First-principles data

compound, theory, remark, log10 of the high-pressure rate constant in s⁻¹ (200 °C), log10 of the high-pressure rate constant in s⁻¹ (300 °C), log10 of the high-pressure rate constant in s⁻¹ (400 °C)
the gas-phase reaction AsH2(NMe2) → AsH + HNMe2, transition-state theory on ωB97M-V//PBE0-D3(BJ), not checked against measurements; the products need a change of spin, -6.7, -3.2, -0.7
gas-phase reaction SbH2(NMe2) → SbH + HNMe2, transition-state theory on ωB97M-V//PBE0-D3(BJ), not checked against measurements; the products need a change of spin, -5.9, -2.5, -0.2
gas-phase reaction ZrCl3(NEt2) → ZrHCl3 + EtN=CHMe, transition-state theory on ωB97M(2)//PBE0-D3(BJ), not checked against measurements; the saddle lies below the separated products, -6.5, -3.0, -0.5
gas-phase reaction SiH3(NEt2) → SiH3(NHEt) + C2H4, transition-state theory on r²SCAN-D4//PBE0-D3(BJ), not checked against measurements, -17.4, -12.0, -8.2
the gas-phase reaction SiH3(OEt) → SiH2 + EtOH, transition-state theory on ωB97M-V//PBE0-D3(BJ), not checked against measurements, -21.5, -15.4, -11.0
the gas-phase reaction BiH2(OEt) → BiH + EtOH, transition-state theory on ωB97M-V//PBE0-D3(BJ), not checked against measurements; the products need a change of spin, -3.7, -0.6, 1.5
gas-phase reaction PH2(OEt) → PH2(OH) + C2H4, transition-state theory on PBE0-D3(BJ), not checked against measurements, -14.5, -9.5, -6.0
gas-phase reaction PH2(OEt) → PH + EtOH, transition-state theory on r²SCAN-D4//PBE0-D3(BJ), not checked against measurements; the products need a change of spin, -14.6, -9.7, -6.2
gas-phase reaction Ge(iBu)4 → GeH(iBu)3 + Me2C=CH2, transition-state theory on PBE0-D3(BJ), not checked against measurements, -24.1, -17.4, -12.7
gas-phase reaction Zr(MeCp)(OiPr)3 → Zr(MeCp)H(OiPr)2 + Me2CO, transition-state theory on r²SCAN-D4//ωB97M-V, not checked against measurements; the saddle lies below the separated products, -8.4, -4.8, -2.2
gas-phase reaction SnH3(NiPr2) → SnH4 + iPrN=CMe2, transition-state theory on PBE0-D3(BJ), not checked against measurements, -12.6, -8.0, -4.8
gas-phase reaction Zr(vinyl)Cl3 → ZrHCl3 + C2H2, transition-state theory on r²SCAN-D4//PBE0-D3(BJ), not checked against measurements; the saddle lies below the separated products, -6.7, -3.2, -0.7
gas-phase reaction ZnH(nPr) → ZnH2 + propene, transition-state theory on ωB97M-V//PBE0-D3(BJ), not checked against measurements, -6.7, -3.3, -0.8
the gas-phase reaction SiH3(OiPr) → SiH2 + iPrOH, transition-state theory on ωB97M(2)//PBE0-D3(BJ), not checked against measurements, -22.2, -16.0, -11.6
gas-phase reaction BH2(OMe) → BH + MeOH, transition-state theory on PBE0-D3(BJ), not checked against measurements; the saddle lies below the separated products, -39.4, -29.5, -22.5
gas-phase reaction SnH3Et → SnH2 + C2H6, transition-state theory on r²SCAN-D4//PBE0-D3(BJ), not checked against measurements, -8.6, -4.7, -2.0
gas-phase reaction SeH(OEt) → SeH(OH) + C2H4, transition-state theory on PBE0-D3(BJ), not checked against measurements, -12.7, -8.1, -4.8
gas-phase reaction GaMe2(tBu) → GaHMe2 + Me2C=CH2, transition-state theory on r²SCAN-D4//PBE0-D3(BJ), not checked against measurements, -2.9, -0.2, 1.7
gas-phase reaction HfCl3(OtBu) → HfCl3(OH) + Me2C=CH2, transition-state theory on PBE0-D3(BJ), not checked against measurements, -8.7, -4.7, -1.9
gas-phase reaction PH2(NEt2) → PH2(NHEt) + C2H4, transition-state theory on PBE0-D3(BJ), not checked against measurements, -17.7, -12.3, -8.4
gas-phase reaction SiEt(OMe)3 → SiH(OMe)3 + C2H4, transition-state theory on r²SCAN-D4//PBE0-D3(BJ), not checked against measurements, -24.3, -17.8, -13.3
gas-phase reaction SiH3(NEt2) → SiH4 + EtN=CHMe, transition-state theory on ωB97M-V//PBE0-D3(BJ), not checked against measurements, -20.1, -14.2, -10.1
the gas-phase reaction GaMe2Et → GaHMe2 + C2H4, transition-state theory on CCSD(T)//PBE0-D3(BJ), not checked against measurements, -4.5, -1.5, 0.6
gas-phase reaction Si(NMe2)3(OtBu) → Si(NMe2)3(OH) + Me2C=CH2, transition-state theory on r²SCAN-D4//PBE0-D3(BJ), not checked against measurements, -9.7, -5.6, -2.7